First-principles data

CaMo2O4 (I41/amd), +3.6% uniaxial strain along [100] | r²SCANh | magnetic moment: 0.0 Bohr magnetons per atom
SnCs2Br4I2 (#139) | DFT (PBEsol) | bulk modulus: 11 GPa
A15 V3As | DFT (PBEsol) | ΔHf: -0.5 eV/atom
Al5TaTi2 (#139) | r2SCAN meta-GGA | ΔHf: -0.4 eV/atom
RhNaSSe (#160) | DFT (PBEsol) | Debye temperature from elastic constants: 265.9 K
Al3Ga2RuSc3 (#189) | AM05 | ΔHf: -0.7 eV/atom
Ag3Au3H4F2 (Cm) | r2SCAN meta-GGA | theoretical min. direct gap: 1.463 eV
Cd6S4TeSe (Cm) | r²SCAN+SOC | mh* (harmonic average over directions): 0.365 m_e